Computed values

* bixbyite indium oxide in Ia-3, In vacancy defect, charge -2, spin 1/2, on the In site with 6 O at a mean 2.19 Å, about C1 symmetry, nucleus: In with 6 O at 2.13 to 2.23 Å, 4.71 Å from the atom with the most spin: PBEsol on HSE06 geometries (remark: this charge is never the stable one) CQ(¹¹⁵In) -97.1 MHz, spin-up minus spin-down electron count in the atom's Voronoi cell 0.000 electrons
* InGaZnO4 in P2/m, N on O's site next to a vacancy of In, Ga and Zn ordered in rows, charge 0, spin 1, on the In site with 6 O at a mean 2.19 Å and the O site with 1 Ga and 3 In at a mean 2.15 Å, about C1 symmetry, nucleus: In with 5 O at 2.09 to 2.26 Å and 1 N at 2.45 Å, 2.45 Å from the atom with the most spin: HSE06 CQ(¹¹⁵In) 216 MHz, η_EFG 0.47, spin-up minus spin-down electron count in the atom's Voronoi cell 0.034 electrons, site-projected net spin of s character (PAW sphere) 0.008 electrons, p-projected spin magnetization within the atom's PAW sphere 0.014 electrons, d-projected spin magnetization within the atom's PAW sphere 0.009 electrons